Simulation summary

Compound; Symmetry; Case; experiment; Method; Remark; Result
BaCoMnGe₂(0 1 0); Fdd2, orthorhombic; 8.0-Å-thick slab; -; DFT-PBE; doubtful; surface energy per unit area 0.99 J m-2
NbWMo₂Se₈; Pmm2, orthorhombic; neutral Mo vacancy defect (site 2 of 2), vs. pure elements, 24 atoms/cell; -; vdW-DF; doubtful: it includes the strain energy of another functional's geometry; energy of formation 4.33 eV
In₅AlN₆(10-10); P31m, trigonal; 10.4-Å-thick slab; -; DFT-PBEsol; -; electron affinity 4.79 eV
silicon(IV) oxide (SiO₂); Ima2, orthorhombic; neutral O vacancy defect (site 2 of 3), Si-rich environment, 36 atoms per supercell; -; DFT-PBEsol; -; energy of formation 1.20 eV
HfVO₄; Pmn2₁, orthorhombic; neutral antisite vanadium on the Hf sublattice, calculated in a cell of 24 atoms; -; AM05; -; "total magnetic moment per cell 5 μ_B; highest spin magnetic moment among all atomic sites 0.908 μ_B"
gamma-gallium monoselenide; -; two-dimensional crystal, layer count 2; -; GLLB-SC; -; electron effective mass m* 0.16 m_0
sodalite-type magnesium monoxide(0 0 1); -; 9.4-Å-thick slab; MgO (Fm-3m): electron affinity = 1.2 eV; DFT-PBE; -; electron affinity 3.74 eV
Zn₂CdMn₃Te₆; P312, trigonal; -; -; SevenNet-l3i5 (machine-learned potential); not the ground state; atomic volume 24.9 Å³/atom
WC-type VN; P-6m2; (11-20) surface, 6.8 Å film; -; DFT-PBEsol; -; "average distance from each atom to its closest neighbor 1.966 angstrom; film thickness (nucleus to nucleus) 5.209 angstrom; minimum interatomic distance 1.885 angstrom"
ordered Zr₀.₅Ti₀.₅H; Pmmm, orthorhombic; -; -; DFT-PBEsol; -; "unit cell dimension a 3.026 angstrom; lattice constant b 3.104 angstrom; unit-cell parameter c 4.769 angstrom"
ordered Sn₁.₅Ge₁.₅N₄; P-6, hexagonal; neutral Sn vacancy defect, vs. pure elements, 28 atoms/cell; -; DFT-PBE; -; energy of formation 7.56 eV
TiTaSi₄; P2₁/m, monoclinic; -; -; PET-OMAD-S (machine-learned potential); -; atomic volume 14.2 Å³/atom
chalcopyrite MgSnP₂; -; neutral Sn vacancy defect, calculated in a cell of 32 atoms; -; DFT-r2SCAN; -; "total magnetic moment per cell 2.005 μ_B; highest spin magnetic moment among all atomic sites 0.216 μ_B"
layered hexagonal aluminium nitride(11-20); -; 9.9-Å-thick slab; -; PET-OMat-S (machine-learned potential); -; surface energy per unit area 2.01 J m-2
BAl₂P₂As(1 0 0); Imm2, orthorhombic; 9.2-Å-thick slab; -; DFT-r2SCAN; -; "average distance from each atom to its closest neighbor 2.115 angstrom; film thickness (nucleus to nucleus) 7.737 angstrom; minimum interatomic distance 1.916 angstrom"
InGaAlAs₃(0 1 0); Cm, monoclinic; 8.2-Å-thick slab; -; PET-OMat-S (machine-learned potential); -; surface energy per unit area 0.55 J m-2